Ga2GeTe (Pmn21, No. 31) by DFT-r2SCAN → density ρ 5.283 g/cm^3, average nearest-neighbor distance 2.503 Å, a-axis length 4.220 Å, b 8.500 Å, unit cell dimension c 5.953 Å
MgSn (Pm-3m, No. 221) by DFT-PBEsol → density ρ 5.043 g/cm^3, average nearest-neighbor distance 3.127 Å, a-axis length 3.611 Å, average distance from the Mg site to its 8 nearest neighbors 3.127 Å
AlGa3In2Se6 (P-1, No. 2), P-1 configuration, 40% heteroatomic pairs by rev-vdW-DF2 → density ρ 4.909 g/cm^3, average nearest-neighbor distance 2.510 Å, a-axis length 7.744 Å, b 8.589 Å, unit cell dimension c 10.79 Å
Cl6Mg2Mn (C2/m, No. 12), AFM, alternating (110) planes by r²SCAN+rVV10 → density ρ 2.647 g/cm^3, average nearest-neighbor distance 2.499 Å
2H-SSeW by rev-vdW-DF2 → density ρ 8.497 g/cm^3, average nearest-neighbor distance 2.462 Å, a-axis length 3.235 Å, unit cell dimension c 12.72 Å, average distance from the W site to its 6 nearest neighbors 2.482 Å
PdIn2Br4Cl2 (I4/mmm) by DFT-PBEsol → density ρ 5.038 g/cm^3, average nearest-neighbor distance 2.638 Å, a-axis length 7.056 Å, unit cell dimension c 9.620 Å, average distance from the In site to its 12 nearest neighbors 3.487 Å
BeCdSiO4 (I-4) by DFT-HSE06 → density ρ 4.450 g/cm^3, average nearest-neighbor distance 1.710 Å, a-axis length 4.691 Å, unit cell dimension c 7.242 Å, average distance from the Si site to its 4 nearest neighbors 1.632 Å
Nb3NiO8 (Cm, No. 8) by DFT-r2SCAN → density ρ 4.925 g/cm^3, average nearest-neighbor distance 1.915 Å, a-axis length 12.33 Å, b 3.964 Å, unit cell dimension c 6.709 Å, conventional unit cell angle β 106.8 deg